Calculated properties

| Compound | Symmetry | Functional | Remark | Calculated band gap [eV] |
|---|---|---|---|---|
| Mo3 S2 Se6 Sn1 | No. 156 | GFN1-xTB (tight binding) | doubtful: it relaxed to a cell whose proportions differ from the given one's by over 8% | 0.07 |